DFT results

TiNiCu [I4mm] by GGA-PBE → crystallographic density D_x 7.24 g/cm3, E_hull (compound itself excluded from the hull) -29 meV/atom, cohesive energy 4.84 eV per atom, D(E_F) 0.49 per eV per atom